Calculated properties

O_Se in free-standing monolayer 1T-SnSe2 | rev-vdW-DF2 (remark: such values missed their lab check) | (2+/0) CTL above the VBM: -0.53 eV | (2+/0) CTL below the CBM: 1.24 eV | vacuum-referenced (+2/0) charge transition level: -6.70 eV
otherwise Cl-covered Ge(001)-2×1, reaction SiH2Cl2(g) → SiH2Cl* + Cl* (dissociative adsorption) at the two atoms of one dimer (bare Ge and bare Ge), 2.56 nm² cell | HSE06-D3(BJ)//r2SCAN+rVV10 with a ωB97M-V cluster correction (remark: not checked against measurements) | E_ads before reaction (negative = bound): -0.85 eV | E_rxn (product vs. separated reactants): -1.48 eV
TaB2 (P6/mmm), Cu migration by the interstitial mechanism | DFT-r2SCAN | magnetic moment of Cu in the lowest-energy state: 0.0 Bohr magnetons | relaxation volume in the lowest-energy state: 18.7 Å^3 | d_min(Cu-B) in the lowest-energy configuration: 1.94 Å
Ru(0001) with 4.0 F per nm² on its terrace, etch step *RuO2F + *F → RuO2F2(g) (the Ru is an adatom, and takes F from the terrace), 1.01 nm² cell | r2SCAN+rVV10 | zero-point contribution to ΔE_rxn to the separated products: 0.00 eV
one Ag atom on free-standing monolayer 1H-WSe2 with one W vacancy | RPBE on r2SCAN+rVV10 geometries (remark: the same calculation in r2SCAN+rVV10 missed its lab check) | maximum binding energy over all sites, relative to the free atom (positive = bound): 1.82 eV | transition-state energy for penetration relative to the free atom: -1.79 eV | energy relative to an adatom on the pristine sheet at its deepest site: -1.75 eV | energy change from an adatom on the pristine sheet to the transition state for crossing the sheet: -1.73 eV
amorphous SiO2 with 4.1 OH per nm², reaction C4H10O3P* + H* → C4H10 + HO3P* at a full inhibitor layer of butylphosphonic acid (bound by BuPO3H2 + OH* → PC4H10O3* + H2O; 3.4 per nm²), 1.45 nm² cell | rev-vdW-DF2//r2SCAN+rVV10 (remark: r2SCAN+rVV10 missed its lab check on layers' densities and losses; one patch of a glass that a learned potential made; the slab has a lower form) | activation energy barrier: 3.17 eV
clean Co(0001) surface, tetrakis(dimethylamido)hafnium adsorbed on a full inhibitor layer of acetylacetone (enol) (bound by Hacac → C5H7O2* + ½ H2; 2.7 per nm²), less one molecule per cell,, 1.47 nm² cell, gas at 10 Pa | transition-state theory on rev-vdW-DF2//r2SCAN+rVV10 (remark: not checked against measurements; with estimated vibrations) | log10(θ) at adsorption-desorption equilibrium for the intact molecule, 250 °C, reactions ignored: -15.7
single Sb atom adsorbed on a suspended h-BN monolayer | DFT-HSE06 (remark: such values missed their lab check) | (+/0) CTL above the VBM: 0.51 eV | vacuum-referenced (+1/0) charge transition level: -6.06 eV | acceptor ionization energy (0/−): 5.08 eV | vacuum-referenced (0/-1) charge transition level: -1.48 eV
gaseous SiH2(thf), name: dihydrido(tetrahydrofuran)silicon | ωB97M-V//ωB97X-D3(BJ) | proportion of Si 3p character in the extra electron's orbital at the fragmented anion geometry: 98 % | r.m.s. radius of the captured electron's orbital in the anion after dissociation: 2.0 Å
hydroxylated (-111) surface of monoclinic ZrO2, with 4.5 bridging OH groups per nm², reaction RuCpEt(CO)2 → Ru(C5H5)Et(CO)* + CO (RuCpEt(CO)2 = dicarbonyl(cyclopentadienyl)(ethyl)ruthenium), 1.33 nm² cell | optB88-vdW//r2SCAN+rVV10 (remark: r2SCAN+rVV10 missed its lab check on barriers) | activation barrier from the adsorbed state: 1.85 eV | ΔETS (vs. separated reactants): 0.90 eV
bare CoSi2(111), ending in a Si-Co-Si trilayer, reacted MoCl5 (split into Cl3Mo (on Co and Si), Cl (on Co and Si) and Cl (on Si)), coverage 0.91 per nm² | r2SCAN on r2SCAN+rVV10 geometries (remark: other products may be lower) | electron work function (EWF) with adsorbate: 5.28 eV
amorphous-phase Ga2O3, O atom (bonded to 3 Ga; 3.01 Å from the defect) at interstitial H (charge -1; as a hydroxyl; nearest metals Ga at 2.4 Å, Ga at 2.7 Å, Ga at 2.8 Å, Ga at 2.9 Å and Ga at 3.1 Å) | DFT-r2SCAN (remark: such values missed their lab check; a learned potential made the glass; metals trap two of the electrons, and in HSE06 such forms are almost never as stable as charge +1) | C_Q(¹⁷O): 5.78 MHz | asymmetry parameter η of the electric field gradient tensor: 0.39
Zr_Ti in a-Ti42C17N41, mean over sites | RPBE on r2SCAN geometries (remark: not checked against measurements; a learned potential made the glass; sites were chosen for an easy hop of the host's atom) | vacancy exchange barrier with a neighboring Ti vacancy: 0.97 eV
diamond cubic Si (Fd-3m), Te migration by the vacancy mechanism, path: the lowest for long-range travel, on Si's site, paired with a vacancy of Si, charge 0 | DFT-PBEsol (remark: a change of spin could lower the barrier; the same calculation in r2SCAN missed its lab check) | activation volume for migration (positive when the barrier increases with pressure): -8.0 Å^3 | dE_m/dε for in-plane biaxial strain, (001) plane (ε > 0 in tension, min. over orientations): 22 meV/% | rate of change of the diffusion barrier with equibiaxial tensile strain in the (001) plane, highest value over orientations: 122 meV/% | lowest (signed) strain coefficient of the migration energy among orientations, under uniaxial tension along [110]: -26 meV/% | maximum strain derivative of the migration barrier over orientations, uniaxial stress along [110] (tensile strain positive): 75 meV/%
the aqueous equilibrium [Cd(H2O)7]²⁺ + NO3⁻ ⇌ [Cd(NO3)(H2O)5]⁺ + 2 H2O, ligand, in any protonation state: nitrate | PBE0-D3(BJ)/SMD//B3LYP-D4 with no outer waters (remark: the same calculation in ωB97M-V/SMD missed its lab check; the method's mean absolute error on like measurements is 8.8 log units) | log K for binding at 25 °C: 3.5
SiH adsorbed on Si-terminated Mo5Si3(110) | r2SCAN+rVV10//rev-vdW-DF2 (remark: the same calculation in rev-vdW-DF2 missed its lab check) | E_f (vs. SiH4(g), H2(g)): -0.55 eV
amorphous oxide of In and Zn in the atomic ratio 1:5, O atom (bonded to 4 Zn; 3.87 Å from the defect) at interstitial H (charge +1; as a hydroxyl; nearest metals Zn at 2.4 Å, Zn at 2.4 Å, Zn at 2.4 Å, Zn at 2.5 Å and Zn at 2.5 Å) | DFT-r2SCAN (remark: such values missed their lab check; a learned potential made the glass) | C_Q(¹⁷O): 2.65 MHz | asymmetry parameter η of the electric field gradient tensor: 0.81
WSe2(1L)/Ga2Se3(1L) stack (polar Ga2Se3, α-In2Se3 prototype), 2×2 on √3×√3 cells, rotated by 30°, the polar layer strained to fit, the polar layer's dipole away from WSe2, which lies on its sixfold side | optB86b-vdW (remark: not checked against measurements) | valence band maximum with respect to the top-surface vacuum level: -5.280 eV | conduction-band minimum (CBM) measured from the upper-surface vacuum level: -4.984 eV
H_i defect in amorphous In-Ga-Zn oxide, cation ratio In:Ga:Zn = 2:1:3, mean over sites | HSE06 (relaxed in HSE06) + transition-state theory with r2SCAN prefactors (remark: a learned potential made the glass; not checked against measurements) | log10 k_hop(100 °C) in s⁻¹, minimum-Ea H⁺ transfer to a neighbouring O, defect charge +1: 6.6 | log10 k_hop(250 °C) in s⁻¹, minimum-Ea H⁺ transfer to a neighbouring O, defect charge +1: 8.2 | log10 k_hop(400 °C) in s⁻¹, minimum-Ea H⁺ transfer to a neighbouring O, defect charge +1: 9.3
gaseous AuF | PBE0-D3(BJ) | Au-F internuclear separation (center-ligand): 1.927 Å | q(Au) of the central atom, IAO: 0.59 e | q(Au) of the central atom from Bader analysis: 0.56 e
SiClF3* → SiClF2* + F* on the Ni/Si-terminated NiSi(010) surface (lattice parameters b < a < c) | r2SCAN+rVV10//rev-vdW-DF2 (remark: the same calculation in rev-vdW-DF2 missed its lab check) | energy barrier for the surface reaction from the adsorbed initial state: 0.73 eV | transition-state energy relative to the gas-phase reactant: 0.41 eV
F in place of one Si atom 0.3 Å below the Si-terminated C49-TiSi2(021) surface, axes a < c < b, F relaxes off the site | rev-vdW-DF2 (remark: the real surface would probably be partly covered by its own adatoms) | vertical position of F above the clean surface's outermost atoms: 0.75 Å | off-site displacement of F: 1.83 Å | F–Ti nearest-neighbour distance: 1.80 Å | atoms-in-molecules (AIM) charge of fluorine: -0.65 e | max. host atom displacement: 0.26 Å
CsCl-type ruthenium monosilicide (#221) | RPBE//rev-vdW-DF2 | harmonic formation enthalpy at 298 K: -0.607 eV/atom
gas-phase ion-pair formation e⁻ + AlF3(NCMe) → AlF2(NCMe)⁺ + F⁻ + e⁻, NCMe: acetonitrile | PBE0-D3(BJ)//ωB97X-D3(BJ) (remark: not checked against measurements) | thermodynamic threshold energy at 0 K: 9.56 eV
the gas-phase reaction cyclo[C(CH2)CHCHCHCH] → cyclo[C(CH2)CHCCHCH] + H | a collision-limit estimate on PBE0-D3(BJ) with Lindemann falloff (remark: not checked against measurements) | log10(k_max / s⁻¹) at 300 °C in 100 Pa N2, with k_max an upper bound on the rate constant: -25.8
TiI4 on amorphous HfO2 with 6.7 OH/nm², coverage 0.84 per nm², intact | HSE06-D3//r2SCAN+rVV10 (remark: not checked against measurements; one small patch, and a learned potential made the glass) | electronic adsorption energy ΔE_ads, exothermic negative: -2.72 eV
N at the coincidence interface of Ir(111) with N-terminated wurtzite AlN(000-1), most stable site, one solute atom per 0.77 nm², matched at 4:3 surface cells, rotated by 30°, AlN strained by 1% and 1% | DFT-r2SCAN (remark: an idealized interface, with no sites tried inside the AlN) | distance from the N solute to the nearest Ir atom: 1.89 Å | Bader charge on the N solute atom: -0.81 e | Voronoi polyhedral volume of the N solute atom: 12.1 Å^3
α-Al2O3 (R-3c), interstitial O, charge +1, spin 1/2, about C1 symmetry, nucleus: O with 1 O at 1.33 Å and 3 Al at 1.90 to 2.08 Å, 1.33 Å from the atom with the most spin | PBEsol on HSE06 geometries | ¹⁷O isotropic hyperfine coupling constant: -8.02 MHz | ¹⁷O dipolar hyperfine coupling T (A∥ = a_iso + 2T): -32.3 MHz | CQ(¹⁷O): -14.0 MHz | integrated spin magnetization in the atom's Voronoi volume: 0.171 electrons
the aqueous reaction H3PO4 + Hf(OH)3(OHf(OH)3) → P(O)(OH)2(OHf(OH)3) + Hf(OH)4, undissociated molecules at 1 mol/L in pure water, no explicit solvent | ωB97M-V/C-PCM//B3LYP-D4 (remark: checked against only a few measurements) | Gibbs free energy of reaction at 25 °C: -9.7 kJ mol⁻¹
Si–N bond cleavage by HF together with H3O⁺ in the silicon nitride cluster model Si(NH2)2(OH)-N(SiH3)2 in aqueous solution, 3 further explicit waters, etchant at 1 mol/L, its parts already together, associative path | ωB97M-V/SMD//B3LYP-D4 (remark: this method missed its lab check; in ωB97M-V/SMD it lies below a neighboring minimum, so is no barrier from that side) | ΔG(TS4) vs. separated reactants (H transfer, 25 °C): -90.5 kJ mol⁻¹
gas-phase reaction ScMe3 + NH3 → ScMe2(NH2) + CH4 | PBE0-D3(BJ) (remark: not checked against measurements) | 298 K reaction enthalpy: -125.0 kJ mol⁻¹ | entropy change of the reaction at 298 K and 1 bar: -30 J/(mol K)
zinc-blende SiGe (F-43m), interstitial Si, an ordered alloy, charge +1, spin 1/2, about C1 symmetry, nucleus: Si with 5 Ge at 2.37 to 2.69 Å, 4.88 Å from the atom with the most spin | DD-PBE0 on HSE06 geometries (remark: this charge is never the stable one; sensitive to the k-mesh) | integrated spin magnetization in the atom's Voronoi volume: 0.043 electrons